[DD-PBE0 on HSE06 geometries] alpha-Al2O3, Y substituting for Al neighboring Cl substituting for O (YAl–ClO), charge 0, spin 1/2, about C1 symmetry, nucleus: O with 3 Al at 1.80 to 1.91 Å and 1 Y at 2.16 Å, 2.16 Å from the atom with the most spin (remark: this charge is never the stable one; the sign means little, as η is near 1): C_Q(¹⁷O) = -3.09 MHz
[r2SCAN+rVV10] a-WO3, reaction W-O + H2 → W-H + H-O of one molecule with one W-O bond, at one 1.7 Å bond picked for a low product, with the attacked W bonded to 4 O, and the leaving O to 1 W (remark: this method missed its lab check on reaction energies; a learned potential made the glass; other bonds change too; its cells are open ones, with large voids; the search is unsure in glasses with a metal; reducing the cations instead may be far more favourable; the attacked bond doesn't fully break): Δ_rG at 25 °C and gas partial pressures of 1 bar each = 0.31 eV, Δ_rG at 400 °C and gas partial pressures of 1 bar each = 0.80 eV, Δ_rG at 900 °C and gas partial pressures of 1 bar each = 1.45 eV
[HISS] O interstitial near SiO2 on both polar faces of Al0.25Ga0.75N, 0.3 Å into the amorphous SiO2 from interface 2, the N face, (000-1), of Al0.25Ga0.75N against SiO2, bonded to 1 Ga + 1 O + 1 Si at charge +2, bonded to 1 Ga + 1 Si at charge -2, Fermi level at the VBM of Al0.25Ga0.75N, against O2 molecules (remark: one site in one model; not converged with the cell's size; an unsure charge correction; its depth differs with its charge; not checked against measurements): E_form(q = -2) = 5.28 eV
[GGA-PBEsol] Ba,Mo-codoped polar orthorhombic HfO2 (Pca2₁) with 3.12% Ba and 3.12% Mo on the cation sites, stress-free, one quasi-random Hf30BaMoO64 cell, single domain, axis 1 the long one and 3 along the polarization as counted from fluorite (remark: not checked against measurements; uncertain, as one strain is very soft; functionals disagree widely): d33 = -2.4 pm/V
[r2SCAN with semicore states] non-crystalline In–Ga–Zn oxide with [In]:[Ga]:[Zn] = 1:2:1, Zn atom (bonded to 4 O at 1.93 to 2.04 Å) (the lower in coupling of 2 such), defect-free, quenched sample 5 (remark: such values missed their lab check; a learned potential made the glass): ⁶⁷Zn quadrupole coupling C_Q (eQV_zz/h) = 13.2 MHz
[r2SCAN+rVV10//rev-vdW-DF2] reaction H2* → 2 H* on Si-terminated tetragonal WSi2(112) precovered with 14.5 Si per nm², 1.24 nm² cell (remark: the same calculation in rev-vdW-DF2 missed its lab check on clean surfaces' barriers; the surface itself rearranges; the layer rearranges into a lower form than its reference; an adsorbed state may be short-lived; the search may have missed a lower arrangement of the layer): forward activation barrier from the adsorbed reactant = 0.52 eV
[rev-vdW-DF2] surface step Al(CH3)Cl2* → AlCl2* + CH3* on aluminum/copper-terminated θ-CuAl2(101) (remark: this method puts whole depositions too far uphill): reaction energy with each species adsorbed separately = 0.22 eV
[PBEsol on HSE06 geometries] monoclinic ZrO2 (P21/c), Cl on O's site next to a vacancy of O, charge +2, spin 1/2, on the O site with 3 Zr at a mean 2.09 Å and the O site with 3 Zr at a mean 2.09 Å, about C1 symmetry, nucleus: Cl with 4 Zr at 2.43 to 3.01 Å and 4 O at 2.70 to 2.77 Å, part of the defect, 3.88 Å from the atom with the most spin (remark: the isotropic part lacks core polarization; in a test radical the isotropic part was over 25% off the all-electron value): isotropic part of the ³⁵Cl hyperfine interaction = 32.6 MHz, ³⁵Cl dipolar hyperfine constant T (A∥ = a_iso + 2T) = 3.60 MHz
[RPBE//rev-vdW-DF2] the reaction Si2H6* → SiH3SiH2* + H* on Si-terminated C54-TiSi2(111) precovered with 15.4 F per nm², 1.36 nm² cell (remark: the layer has a lower arrangement that the search missed; the surface itself rearranges; counts from the reactant's rearranged layer; the top may be too high, as its layer is in a higher form than the reactant's; may include a further rebuilding of the surface): transition-state energy relative to the gas-phase reactant = 2.44 eV
[RPBE on r2SCAN geometries] cubic AlIr (Pm-3m), vacancy-mediated Rh diffusion, on Al's site, paired with a vacancy of Al (remark: the same calculation in r2SCAN missed its lab check; may not be converged with the cell's size; an upper bound): diffusion activation energy at constant vacancy concentration = 2.20 eV
[r2SCAN+rVV10] bare InAs(110), etch step (*As)2(*AsBr)InBr → the surface without it + InBr(g) (InBr leaving; once the site has reacted with 1 Br2), 1.57 nm² cell (remark: not checked against measurements): ΔE_rxn including desorption of the products = 2.54 eV
[HSE] tetragonal SrTiO3 (I4/mcm), Rh on Ti's site, charge 0, spin 1/2, about C1 symmetry, nucleus: Sr with 12 O at 2.64 to 2.88 Å, 3.36 Å from the atom with the most spin (remark: some of the distortion may be the host's own): ⁸⁷Sr quadrupolar coupling constant C_Q = -5.33 MHz, η = 0.88, ∫(ρ↑ − ρ↓) dV over the atom's Voronoi cell = 0.000 electrons
[r2SCAN + transition-state theory] interstitial H in amorphous In-Al-Zn-O with an In:Al:Zn atomic ratio of 3:1:2, 154-atom sample no. 2 (remark: a learned potential made the glass; the activation energy is too high, to judge by measurements on In-Ga-Zn oxides): activation energy of the defect diffusion coefficient, charge +1, 100–400 °C = 1.27 eV, log10 of the Arrhenius prefactor of the diffusivity in cm²/s for charge +1 between 100 and 400 °C = -1.4
[GGA-PBEsol] clean Mo(110), band of the rock of CH3 bonded to C (mixed with the twist of CH2 bonded to C and Zn; the highest in wavenumber of 5 such; one mode per cell) at the reacting site after the step ZnEt2 → ZnEt* + Et*, 1.1 nm² cell (remark: such values missed their lab check in r2SCAN+rVV10; the product may have lower forms): vibrational frequency in the harmonic approximation = 1184 cm⁻¹
[TASK on r2SCAN geometries] BAs (F-43m) with Se on 1.56% of the As sites (5.7×10²⁰ cm⁻³), periodic array of neutral dopants, at the undoped r2SCAN lattice, no spin-orbit coupling (remark: not checked against measurements): doping-induced valence band edge shift (aligned at the host cores) = -0.040 eV, VBM spectral weight = 99 %, Se contribution to the valence band maximum = 0.6 %, dopant-induced CB edge shift (host-core reference) = -0.067 eV, spectral weight P_Km(k) of the conduction band edge state = 97 %, Se-projected weight of the conduction-band edge = 3.1 %
[harmonic transition-state theory on optB88-vdW//rev-vdW-DF2] bromine transfer to the surface (TaBr5* → TaBr4* + Br*) on Si-terminated TaSi2(10-12) with an initial Si adatom density of 11.8 nm⁻², 1.53 nm² cell (remark: the same calculation in rev-vdW-DF2 missed its lab check on clean surfaces' barriers; may be too fast, as any rise to the separated fragments isn't counted): log10(k_f/s⁻¹) at 200 °C = 12.9, log10(k_f/s⁻¹) at 300 °C = 12.9, log10(k_f/s⁻¹) at 400 °C = 12.9, common logarithm of the reaction probability per molecule striking the surface from the gas at 300 °C = 0.0
[HSE06 on r2SCAN geometries] W_Zn-doped Zn2SnO4 (P4122) at 12.5% site fraction, 3.1×10²¹ W/cm³, periodic array of neutral dopants, site beside 6 O, at the undoped r2SCAN lattice, site symmetry 2, no spin-orbit coupling (remark: not checked against measurements; unreliable, as the coarse k-mesh may polarize the carriers falsely): CBM spin splitting (minority − majority) = 0.006 eV
[HSE06 on r2SCAN geometries] amorphous indium-zinc oxide (1:5 In:Zn), Zn atom (neighbours O at 1.93, 1.95 and 2.02 Å; H at 1.75 Å; nearest metal Zn at 2.67 Å; 1.75 Å from the defect) at an O vacancy with one H 3.3 Å away (charge 0; as H on metal; the missing O was bonded to 4 Zn; the metals nearest to the vacant site are In at 1.8 Å, Zn at 2.0 Å, Zn at 2.1 Å, In at 2.5 Å and Zn at 3.4 Å) (remark: a learned potential made the glass; it may ionize in a larger cell; this form is never the stable one in HSE06): N_s↑ − N_s↓ in the atom's PAW sphere = -0.002 electrons, atomic p spin population (PAW sphere) = 0.002 electrons, local d spin magnetization in the PAW sphere = 0.005 electrons
[RPBE//rev-vdW-DF2] BH3* + F* -> BH2* + HF* on Pt (111) (remark: only an estimate, as no saddle converged; the top lies below the separated reactants or products): activation energy E_a (reference: reactants adsorbed separately) = -0.17 eV
[ωB97M-V/C-PCM//B3LYP-D4] water attack on cluster-modeled HfO2 (Hf(OH)3-OHf(OH)3) with Hf-O bond rupture in aqueous solution, 1 further explicit water, in pure water, hydrolysis (remark: this method missed its lab check; the change with temperature is unreliable; the metal has fewer neighbors than in many solids, so may react far more easily than its film; the metal may hold too few waters; ωB97M-V's barriers on metals are below measured ones; forms with a further bridge, which can be much lower, were left out): log10 of the Eyring rate constant per bond (s⁻¹) in pure water at 80 °C = 3.0, log10 of the Eyring rate constant per bond (s⁻¹) in pure water at 160 °C = 4.9
[r²SCAN] Be at the Mo(001)/TiN(001) coincidence interface, one solute atom per 0.79 nm², matched at 8:9 surface cells, rotated by 45°, TiN strained by -0.7% and -0.7% (remark: this method missed its lab check; an idealized interface, with no sites tried inside the TiN): Rice-Wang change in work of separation per solute atom, solute on the TiN fracture surface (negative if embrittling) = 3.27 eV, segregation-induced change in W_sep per unit area (solute staying on the TiN fracture surface) = 0.66 J/m2
[HSE] HfO2 (Pca21), N on O's site, on the O site with 3 Hf neighbours at a mean 2.10 Å, net spin 0 μB at charge +3 and 1 μB at charge +2 (remark: it has rearranged away from the named sites; a lower electronic state was found; the carrier changes its orbital on the way; one vibration describes it poorly; such barriers missed their lab check, and real ones can be far lower): nonradiative electron capture barrier in the Marcus approximation, charge state +3 before capture = 0.16 eV, classical hole capture barrier at charge +2 from the configuration coordinate diagram = 0.21 eV, activation barrier for capture of a hole at charge +2, Marcus model = 0.18 eV
[r2SCAN on r2SCAN+rVV10 geometries] pristine CoSi2(111) terminated by a complete Si–Co–Si triple layer, surface Si atom (bonded to 3 Co and 3 Si, and to W of the adsorbate; level with the adsorbate-free surface's top heavy atom) beside reacted WCl6 (split into Cl5W (on Co and Si) and Cl (on Si)), coverage 0.91 per nm² (remark: other products may be lower): Bader charge on Si in the ground state = 0.55 e, Bader charge of Si with the core hole (hole charge included) = -0.35 e
[r2SCAN with semicore states] amorphous Ga2O3, O atom (bonded to 2 Ga at 1.82 to 1.84 Å), defect-free, quenched sample 6 (remark: such values missed their lab check; a learned potential made the glass; the sign means little, as η is near 1): ¹⁷O QCC (C_Q) = -5.51 MHz